First-principles data

r2SCAN meta-GGA predicts that Gd2GeO5 (P21/c) has an isochoric specific heat at 298 K of 0.334 J/(g K).
r2SCAN+U gives Li4FeSbO6 (C2) an isochoric specific heat at 298 K of 0.756 J/(g K).
r2SCAN+U predicts that the sodium uranium fluoride Na₂UF₆ (P3̄, trigonal) has an isochoric specific heat at 298 K of 0.500 J/(g K).
r2SCAN meta-GGA predicts that the silver palladium fluoride Ag₂PdF₄ (I4/mmm, tetragonal) has an isochoric specific heat at 298 K of 0.394 J/(g K).
r2SCAN meta-GGA gives CuHPO4 (R-3) an isochoric specific heat at 298 K of 0.657 J/(g K).
r2SCAN meta-GGA predicts that jervisite (NaScSi₂O₆) has an isochoric specific heat at 298 K of 0.757 J/(g K).
r2SCAN+U predicts that CaFeTi(PO₄)₃ (R3c, rhombohedral) has an isochoric specific heat at 298 K of 0.688 J/(g K).
r2SCAN+rVV10 predicts that the scandium bromide ScBr₃ (R3̄, rhombohedral) has an isochoric specific heat at 298 K of 0.335 J/(g K).
r2SCAN meta-GGA predicts that CdZnS2 (I-42d) has an isochoric specific heat at 298 K of 0.378 J/(g K).
r2SCAN meta-GGA gives spinel ZnAl₂S₄ an isochoric specific heat at 298 K of 0.610 J/(g K).
r2SCAN meta-GGA predicts that Pb2(CO3)Cl2 (P4/mbm) has an isochoric specific heat at 298 K of 0.285 J/(g K).
r2SCAN+rVV10 gives the barium lead chloride Ba₄PbCl₁₀ (R3̄m, rhombohedral) an isochoric specific heat at 298 K of 0.326 J/(g K).
r2SCAN+rVV10 gives In2Te2Se (Cc) an isochoric specific heat at 298 K of 0.214 J/(g K).
r2SCAN meta-GGA gives BaAl₂TeO₆ (C2/c, monoclinic) an isochoric specific heat at 298 K of 0.442 J/(g K).
r2SCAN meta-GGA gives KVO₂(SeO₄)·3H₂O (P2₁, monoclinic) an isochoric specific heat at 298 K of 0.837 J/(g K).
r2SCAN+U gives the nickel palladium fluoride Ni₂PdF₈ (C2/m, monoclinic) an isochoric specific heat at 298 K of 0.598 J/(g K).
r2SCAN meta-GGA predicts that the magnesium molybdenum oxide MgMo₂O₇ (P2₁/c, monoclinic) has an isochoric specific heat at 298 K of 0.554 J/(g K).
r2SCAN+U gives CaCrB₃O₇ (Cmme, orthorhombic) an isochoric specific heat at 298 K of 0.708 J/(g K).
r2SCAN meta-GGA predicts that AgAlS2 (Pna21) has an isochoric specific heat at 298 K of 0.440 J/(g K).
r2SCAN meta-GGA gives the zinc tantalum oxide ZnTa₂O₆ (Imm2, orthorhombic) an isochoric specific heat at 298 K of 0.329 J/(g K).
r2SCAN meta-GGA gives Li₃Y(BO₃)₂ (P2₁/c, monoclinic) an isochoric specific heat at 298 K of 0.838 J/(g K).
r2SCAN meta-GGA gives the magnesium palladium oxide Mg₂PdO₄ (Cmmm, orthorhombic) an isochoric specific heat at 298 K of 0.581 J/(g K).
r2SCAN+U gives NaFe(SeO₄)₂ (C2/m, monoclinic) an isochoric specific heat at 298 K of 0.604 J/(g K).
r2SCAN+U+rVV10 gives the molybdenum fluoride MoF₄ (P1, triclinic) an isochoric specific heat at 298 K of 0.578 J/(g K).